*Si(CH3)(OC(CH3)(CHC(CH3)(O))) → *SiOC(CH3)(CHC(CH3)(O)) + *CH3 step on molybdenum (110) by harmonic transition-state theory on rev-vdW-DF2 (remark: this method missed its lab check on barriers) -> log10 of the forward rate constant in s⁻¹ (200 °C) 0.7, log10 of the forward rate constant in s⁻¹ (300 °C) 2.8, log10 of the forward rate constant in s⁻¹ (400 °C) 4.3, log10 of the backward rate constant in s⁻¹ (300 °C, per site at unit coverages) 4.1